Simulation summary

At the PW91 level, a sheet of SnGeSe4 (remark: doubtful: the gap is so narrow that the bands may be inverted) shows a hole effective mass (harmonic mean over directions) of 0.326 mₑ.
At the r2SCAN meta-GGA level, the rhombohedral GaInAsSb (11-20) surface (R3m) (film thickness 8.6 Å) shows an electron affinity χ of 3.90 eV.
At the DFT-LDA level, O substituting for N in w-BN (P63mc) (1 in 18) shows a unit-cell edge length a of 2.532 Å, a lattice constant c of 4.188 Å, an average distance from the dopant site to its 4 nearest neighbors of 1.652 Å and a ΔV/V (per-atom volumes) of 0.584 %.
According to HSE06 hybrid DFT, a two-dimensional crystal of monoclinic SnPbS<sub>2</sub> (P2<sub>1</sub>/m) (layer count 3) (remark: doubtful: the cells may differ in a second way, such as a distortion that only some of them made, so their differences needn't come from the stated change) has a calculated E<sub>g</sub> (direct) of 1.717 eV.